At the r2SCAN level, an In atom (neighbours O at 2.05, 2.10, 2.14, 2.16, 2.41 and 2.60 Å; nearest metal Zn at 2.91 Å; 3.26 Å from the defect) at interstitial H (charge +1; as a hydroxyl; nearest metals Zn at 2.3 Å, In at 2.5 Å, Zn at 2.8 Å, In at 2.9 Å and Zn at 3.1 Å) in a-InGaZnO4 (cooling rate 270 K/ps) (remark: such values missed their lab check, which had only other elements; a learned potential made the glass) shows a ¹¹⁵In quadrupolar coupling constant C_Q of -140 MHz and an electric-field-gradient (EFG) asymmetry η of 0.40. According to r2SCAN, an In atom (bonded to 6 O; 3.44 Å from the defect) at interstitial H (charge -1; as a hydroxyl; nearest metals Zn at 2.3 Å, In at 2.6 Å, In at 2.7 Å, In at 3.0 Å and In at 3.0 Å) in amorphous multicomponent oxide with In, Ga and Zn cations in a mole ratio of 2:1:1 (remark: such values missed their lab check, which had only other elements; a learned potential made the glass; it may ionize in a larger cell; metals trap two of the electrons, and in HSE06 such forms are almost never as stable as charge +1) has a ¹¹⁵In quadrupolar coupling constant C_Q of 271 MHz and an electric-field-gradient (EFG) asymmetry η of 0.82. According to r2SCAN, an In atom (bonded to 5 O; to 6 O without the defect; 2.23 Å from the defect) at an O vacancy (charge +2; the missing O was bonded to 1 In, 1 Ga and 1 Zn; nearest metals In at 2.2 Å, Ga at 2.5 Å, Zn at 2.7 Å, Zn at 3.0 Å and Ga at 3.8 Å) in amorphous multicomponent oxide with In, Ga and Zn cations in a mole ratio of 1:3:2 (remark: such values missed their lab check, which had only other elements; a learned potential made the glass; includes a lasting rearrangement of the glass) has a ¹¹⁵In quadrupolar coupling constant C_Q of -372 MHz and an electric-field-gradient (EFG) asymmetry η of 0.61. According to HSE06 on r2SCAN geometries, an In atom (bonded to 5 O; 3.37 Å from the defect) at interstitial H (charge -1; as a hydroxyl; nearest metals Ga at 2.3 Å, In at 2.5 Å, In at 2.8 Å, In at 3.1 Å and In at 3.4 Å) in non-crystalline In-Ga oxide of metal composition In:Ga = 1:1 (remark: such values missed their lab check, which had only other elements; a learned potential made the glass; metals trap two of the electrons, and in HSE06 such forms are almost never as stable as charge +1; includes a lasting rearrangement of the glass) has a ¹¹⁵In quadrupolar coupling constant C_Q of 224 MHz. At the LAK on r2SCAN geometries level, an In atom (bonded to 5 O; 3.29 Å from the defect) at an O vacancy holding one H (charge -1; as H on metal; the missing O was bonded to 2 In, 1 Ga and 1 Zn; nearest metals In at 1.8 Å, In at 1.9 Å, In at 2.7 Å, In at 3.3 Å and Ga at 3.6 Å) in amorphous multicomponent oxide with In, Ga and Zn cations in a mole ratio of 5:1:3 (remark: such values missed their lab check, which had only other elements; a learned potential made the glass; it may ionize in a larger cell; metals trap two of the electrons, and in HSE06 such forms are almost never as stable as charge +1) shows a ¹¹⁵In quadrupolar coupling constant C_Q of -207 MHz. At the r2SCAN with semicore states level, an In atom (bonded to 6 O at 2.13 to 2.50 Å) in non-crystalline In-Zn oxide of metal composition In:Zn = 1:1 (pristine structure from quench run 1) (remark: such values missed their lab check, which had only other elements; a learned potential made the glass) shows a ¹¹⁵In quadrupolar coupling constant C_Q of -134 MHz. At the LAK on r2SCAN geometries level, an In atom (bonded to 5 O; 2.86 Å from the defect) at an O vacancy (charge +2; the missing O was bonded to 4 In; nearest metals In at 2.1 Å, In at 2.2 Å, In at 2.9 Å, In at 3.0 Å and In at 3.9 Å) in In2O3 (amorphous) (remark: such values missed their lab check, which had only other elements; a learned potential made the glass) shows a ¹¹⁵In quadrupolar coupling constant C_Q of 295 MHz. According to LAK on r2SCAN geometries, an In atom (bonded to 6 O; 2.43 Å from the defect) at interstitial H (charge -1; as a hydroxyl; nearest metals In at 2.3 Å, In at 2.4 Å, In at 2.4 Å, In at 2.8 Å and In at 2.9 Å) in amorphous In-Ga-Zn oxide (In:Ga:Zn = 3:1:2) (remark: such values missed their lab check, which had only other elements; a learned potential made the glass; it may ionize in a larger cell; metals trap two of the electrons, and in HSE06 such forms are almost never as stable as charge +1) has a ¹¹⁵In quadrupolar coupling constant C_Q of -220 MHz. According to r2SCAN, an In atom (bonded to 5 O at 2.08 to 2.24 Å) in amorphous In-Ga oxide (In:Ga = 3:1) (defect-free, quenched sample 1) (remark: such values missed their lab check, which had only other elements; a learned potential made the glass) has a ¹¹⁵In quadrupolar coupling constant C_Q of -231 MHz and an electric-field-gradient (EFG) asymmetry η of 0.55. At the r2SCAN level, an In atom (bonded to 6 O; 3.01 Å from the defect) at interstitial H (charge +1; as a hydroxyl; nearest metals Zn at 2.3 Å, In at 2.4 Å, In at 2.5 Å, Zn at 2.6 Å and In at 3.0 Å) in amorphous multicomponent oxide with In, Ga and Zn cations in a mole ratio of 5:1:6 (remark: such values missed their lab check, which had only other elements; a learned potential made the glass; the sign means little, as η is near 1) shows a ¹¹⁵In quadrupolar coupling constant C_Q of 202 MHz and an electric-field-gradient (EFG) asymmetry η of 0.98. According to LAK on r2SCAN geometries, an In atom (bonded to 5 O; 2.87 Å from the defect) at interstitial H (charge +1; as a hydroxyl; nearest metals In at 2.5 Å, In at 2.7 Å, In at 2.7 Å, In at 2.9 Å and Ga at 2.9 Å) in amorphous In-Ga-Zn oxide (In:Ga:Zn = 3:2:1) (remark: such values missed their lab check, which had only other elements; a learned potential made the glass) has a ¹¹⁵In quadrupolar coupling constant C_Q of -277 MHz. According to r2SCAN, an In atom (bonded to 6 O at 2.11 to 2.28 Å) in amorphous multicomponent oxide with In, Ga and Zn cations in a mole ratio of 2:1:2 (pristine structure from quench run 4) (remark: such values missed their lab check, which had only other elements; a learned potential made the glass) has a ¹¹⁵In quadrupolar coupling constant C_Q of 147 MHz and an electric-field-gradient (EFG) asymmetry η of 0.74.